Simulation summary

formula; symmetry; system; theory; maximum local spin moment [μ_B]
SmMn2Si2; I4/mmm, #139; -3% biaxial strain in the (001) plane, indexed on the ordered cell; DFT-PBEsol; 5.340